DFT results

## amorphous In-Ga-Zn oxide (In:Ga:Zn = 2:1:1), Ga atom (bonded to 6 O; 3.72 Å from the defect) at an O vacancy holding one H (charge +1; as H on metal; the missing O was bonded to 2 Ga and 1 Zn; nearest metals Ga at 1.9 Å, Zn at 1.9 Å, Ga at 2.4 Å, Ga at 2.4 Å and Ga at 3.4 Å)
HSE06 on r2SCAN geometries results
remark: such values missed their lab check; a learned potential made the glass; the sign means little, as η is near 1
gallium-71 quadrupolar coupling C_Q: -15.6 MHz

## transition state of the gas-phase oxidative addition WCp2 + H2 → WH2Cp2, triplet path
ωB97X-D3(BJ) results
interatomic distance of the H–H bond undergoing cleavage: 0.86 Å
MBO of the breaking H–H bond: 0.62
W-H distance (shorter forming bond): 1.94 Å
W-H Mayer bond order (shorter forming bond): 0.33
W-H distance (longer forming bond): 1.95 Å
W-H Mayer bond order (longer forming bond): 0.33

## gaseous Si(O)HBr, name: bromohydridooxosilicon
binary-encounter-Bethe (BEB) theory on Hartree-Fock orbitals with an ωB97M-V threshold results
remark: not checked against measurements
Maxwellian-averaged ionization rate coefficient at an electron temperature of 2 eV: 1.6e-16 m³/s
Maxwellian-averaged ionization rate coefficient at an electron temperature of 3 eV: 1.5e-15 m³/s
Maxwellian-averaged ionization rate coefficient at an electron temperature of 5 eV: 1.1e-14 m³/s
Maxwellian-averaged ionization rate coefficient at an electron temperature of 10 eV: 5.7e-14 m³/s

## MgZn2-type Li2Ca, r2SCAN structure
HSE06 + Boltzmann transport with a constant mean free path results
remark: the same calculation in r2SCAN missed its lab check
Hall carrier density at 295 K from the absolute value of the average Hall coefficient: 7.82 ×10²² cm⁻³
μ_Hall/ℓ (T = 295 K, MFP ℓ in nm): 0.627 cm²/(V s)